Task: estimate the MPB, on r2SCAN+rVV10 with the gap of HSE06 result for TlWSbO6 [Ima2].
Answer: shortest wavelength with anomalous dispersion in a waveguide 700 nm

Q: What does MPB, on r2SCAN with the gap of HSE06 give for La7Nb3W4O30 [R3]?
A: The shortest wavelength with anomalous dispersion in a waveguide is 589 nm.

Q: What does MPB, on r2SCAN with the gap of HSE06 give for CaMg2As2 [P-3m1]?
A: The shortest wavelength with anomalous dispersion in a waveguide is 797 nm.

Q: What does MPB, on r2SCAN with the gap of HSE06 give for ZnInAsSe [R3m]?
A: The shortest wavelength with anomalous dispersion in a waveguide is 1537 nm.

Task: estimate the MPB, on r2SCAN with the gap of HSE06 result for BaLu2Te4 [Pnma] (remark: the shortest wavelength that was tried).
Answer: shortest wavelength with anomalous dispersion in a waveguide 983 nm

Task: estimate the MPB, on r2SCAN with the gap of HSE06 result for Ba2LaTaO6 [C2/m].
Answer: shortest wavelength with anomalous dispersion in a waveguide 594 nm

Q: What does MPB, on r2SCAN with the gap of HSE06 give for K2HgSnTe4 [I-42m] (remark: the shortest wavelength that was tried)?
A: The shortest wavelength with anomalous dispersion in a waveguide is 1163 nm.

Q: What does MPB, on r2SCAN with the gap of HSE06 give for CaMgGeO4 [Pnma]?
A: The shortest wavelength with anomalous dispersion in a waveguide is 644 nm.

Task: estimate the MPB, on r2SCAN with the gap of HSE06 result for Ba4HfTi3O12 [I4mm].
Answer: shortest wavelength with anomalous dispersion in a waveguide 660 nm

Task: estimate the MPB, on r2SCAN+rVV10 with the gap of G0W0@r2SCAN result for K2AuBi [Cmcm] (gap: G0W0).
Answer: shortest wavelength with anomalous dispersion in a waveguide 915 nm

Q: What does MPB, on r2SCAN with the gap of HSE06 give for Ca3CdO4 [Pm-3m]?
A: The shortest wavelength with anomalous dispersion in a waveguide is 719 nm.

Q: What does MPB, on r2SCAN with the gap of HSE06 give for Mg2CdTe3 [Cc]?
A: The shortest wavelength with anomalous dispersion in a waveguide is 844 nm.

Task: estimate the MPB, on r2SCAN with the gap of HSE06 result for CaMg3Si4O12 [C2].
Answer: shortest wavelength with anomalous dispersion in a waveguide 586 nm

Q: What does MPB, on r2SCAN with the gap of HSE06 give for CTA (CsTiO(AsO4))?
A: The shortest wavelength with anomalous dispersion in a waveguide is 733 nm.

Task: estimate the MPB, on r2SCAN result for Ba2ZnAs2 [Ibam] (gap: own) (remark: the shortest wavelength that was tried).
Answer: shortest wavelength with anomalous dispersion in a waveguide 1444 nm

Task: estimate the MPB, on r2SCAN with the gap of HSE06 result for Ca2ScTaO6 [P21/c].
Answer: shortest wavelength with anomalous dispersion in a waveguide 599 nm

Task: estimate the MPB, on r2SCAN with the gap of HSE06 result for TiSn2O6 [P42/mnm].
Answer: shortest wavelength with anomalous dispersion in a waveguide 623 nm

Q: What does MPB, on r2SCAN with the gap of HSE06 give for ilmenite-type LiNbO3 [R-3]?
A: The shortest wavelength with anomalous dispersion in a waveguide is 584 nm.

Q: What does MPB, on r2SCAN with the gap of HSE06 give for orthorhombic La2TiO5?
A: The shortest wavelength with anomalous dispersion in a waveguide is 606 nm.

Task: estimate the MPB, on r2SCAN with the gap of HSE06 result for CsAs3O8 [C2/c].
Answer: shortest wavelength with anomalous dispersion in a waveguide 620 nm

Task: estimate the MPB, on r2SCAN with the gap of HSE06 result for Al2SiTe [Pna21] (remark: the shortest wavelength that was tried).
Answer: shortest wavelength with anomalous dispersion in a waveguide 845 nm

Q: What does MPB, on r2SCAN with the gap of HSE06 give for weberite-type Y3TaO7 [C2221]?
A: The shortest wavelength with anomalous dispersion in a waveguide is 573 nm.

Task: estimate the MPB, on r2SCAN with the gap of G0W0@r2SCAN result for LaWBO6 [P21] (gap: G0W0).
Answer: shortest wavelength with anomalous dispersion in a waveguide 557 nm

Task: estimate the MPB, on r2SCAN with the gap of HSE06 result for TiSn2O4 [P42/mbc].
Answer: shortest wavelength with anomalous dispersion in a waveguide 860 nm

Q: What does MPB, on r2SCAN+rVV10 with the gap of G0W0@r2SCAN give for In5As3S3 [Cm] (gap: G0W0)?
A: The shortest wavelength with anomalous dispersion in a waveguide is 993 nm.

Q: What does MPB, on r2SCAN with the gap of HSE06 give for GaAl3As4 [P-43m]?
A: The shortest wavelength with anomalous dispersion in a waveguide is 745 nm.

Task: estimate the MPB, on r2SCAN+rVV10 with the gap of HSE06 result for Sr5Mo2N7 [P-1].
Answer: shortest wavelength with anomalous dispersion in a waveguide 824 nm

Q: What does MPB, on r2SCAN give for Pb5ZrTi4O15 [Cmm2] (gap: own)?
A: The shortest wavelength with anomalous dispersion in a waveguide is 657 nm.

Task: estimate the MPB, on r2SCAN with the gap of HSE06 result for X1-La2SiO5.
Answer: shortest wavelength with anomalous dispersion in a waveguide 577 nm

Task: estimate the MPB, on r2SCAN+rVV10 with the gap of HSE06 result for HgZn2S3 [Fdd2].
Answer: shortest wavelength with anomalous dispersion in a waveguide 863 nm

Task: estimate the MPB, on r2SCAN with the gap of HSE06 result for Ba4Ga2O7 [P21/c].
Answer: shortest wavelength with anomalous dispersion in a waveguide 634 nm

Task: estimate the MPB, on r2SCAN with the gap of HSE06 result for Dion–Jacobson RbCa2Nb3O10.
Answer: shortest wavelength with anomalous dispersion in a waveguide 634 nm